Calculations on hexagonal Pt2SnSi2 [P6_3/mmc, No. 194] with PBEsol yield an average DOS within approximately ±0.2 eV of the Fermi level of 0.297 states/eV per atom.

With LDA, we obtain for rock-salt ZnS [Fm-3m, No. 225] (under biaxial strain of -2.4% in the (001) plane, other dimensions fixed) an average DOS within approximately ±0.2 eV of the Fermi level of 0.225 states/eV per atom, a mean Fermi speed of 4.109 10⁵ m/s, an elastic strain energy of 15.94 meV per atom and an average in-plane stress (tensile positive) of -6.994 GPa.

With WC, we obtain for monoclinic BaBiO3 [C2/m, No. 12] (uniaxial strain ∥ [001]: +3%) an average DOS within approximately ±0.2 eV of the Fermi level of 0.091 states/eV per atom, an elastic strain energy of 7.028 meV per atom and a uniaxial normal stress (compression negative) of 4.533 GPa.

With rMS-RPBEl, we obtain for rhombohedral Zr2IrRu3 [R-3m, No. 166] (ε_biax = +1.5% in the (0001) plane) (remark: doubtful: the average over energy may be far from the value at the Fermi level itself, and can even change the other way) an average DOS within approximately ±0.2 eV of the Fermi level of 1.167 states/eV per atom.

With PBEsol, we obtain for rhombohedral In5N2As3 [R3m, No. 160] an average DOS within approximately ±0.2 eV of the Fermi level of 0.108 states/eV per atom.

Calculations on tetragonal Ta2CrRu [P4/mmm, No. 123] with r²SCAN yield an average DOS within approximately ±0.2 eV of the Fermi level of 0.299 states/eV per atom, a mean Fermi speed of 4.183 10⁵ m/s, a G_VRH of 111.5 GPa, a polycrystalline Young's modulus (Hill) of 292.2 GPa, a C11 of 475.3 GPa and a C12 of 153.7 GPa.

With PBEsol, we obtain for tetragonal Nb7Ge [I4/mmm, No. 139] an average DOS within approximately ±0.2 eV of the Fermi level of 1.099 states/eV per atom.

With LDA, we obtain for tetragonal CdHf2Mo [P4/mmm, No. 123] an average DOS within approximately ±0.2 eV of the Fermi level of 0.743 states/eV per atom and a mean Fermi speed of 3.885 10⁵ m/s.

With WC, we obtain for monoclinic FeAuSb4 [P2/m, No. 10] (ε_biax = -1.5% in the (001) plane) an average DOS within approximately ±0.2 eV of the Fermi level of 0.491 states/eV per atom, an elastic strain energy of 5.943 meV per atom and an average in-plane stress (tensile positive) of -2.924 GPa.

With HISS, we obtain for La2Hg6SiGe [Amm2] (on the lattice of La2Zn6SiGe) an average DOS within approximately ±0.2 eV of the Fermi level of 0.160 states/eV per atom.

With r2SCAN+rVV10, we obtain for orthorhombic LiMgLa2Ru2Si4 [C222, No. 21] an average DOS within approximately ±0.2 eV of the Fermi level of 0.694 states/eV per atom.

With PBEsol, we obtain for NiAu4 [Immm] (on the lattice of PdAu4) an average DOS within approximately ±0.2 eV of the Fermi level of 0.614 states/eV per atom.